Simulation summary

We ran r²SCAN+SOC on C₃H₈N₄O₂S (P2₁/c) and found that its valence-band spin splitting is 0.00 meV, its valence-band spin-splitting strength α_v is 0.00 eV Å, its conduction band spin-splitting energy is 0.00 meV and its CB spin-splitting coefficient α is 0.00 eV Å.

We ran r²SCAN+SOC on Cs₂Se₂S (Cmc2₁) and found that its valence-band spin splitting is 6 meV, its conduction band spin-splitting energy is 0.00 meV and its CB spin-splitting coefficient α is 0.15 eV Å.

We ran r²SCAN+SOC on Ag2HgGeTe2Se2 (C2) and found that its valence-band spin splitting is 130 meV, its valence-band spin-splitting strength α_v is 3.1 eV Å, its conduction band spin-splitting energy is 110 meV and its CB spin-splitting coefficient α is 2.6 eV Å.

We ran r²SCAN+SOC on Na3AgH4 (Pmn21) and found that its valence-band spin splitting is 0.00 meV and its conduction band spin-splitting energy is 16 meV.

When CuK₂AsBr₆ (Fm3̄m) is calculated with r²SCAN+SOC, the valence-band spin splitting is 0.00 meV, the valence-band spin-splitting strength α_v is 0.00 eV Å, the conduction band spin-splitting energy is 0.00 meV and the CB spin-splitting coefficient α is 0.00 eV Å.

We ran r²SCAN+SOC on ScAgBaTe₂Se (Cmcm) and found that its valence-band spin splitting is 0.00 meV, its valence-band spin-splitting strength α_v is 0.00 eV Å, its conduction band spin-splitting energy is 0.00 meV and its CB spin-splitting coefficient α is 0.00 eV Å.

We ran r²SCAN+SOC on C12H14N6O (Cc) and found that its valence-band spin splitting is 0.00 meV and its conduction band spin-splitting energy is 0.00 meV.

We ran r²SCAN+SOC on PbK₂Cl₂F₂ (I4/mmm) and found that its valence-band spin splitting is 0.00 meV, its valence-band spin-splitting strength α_v is 0.00 eV Å, its conduction band spin-splitting energy is 0.00 meV and its CB spin-splitting coefficient α is 0.00 eV Å.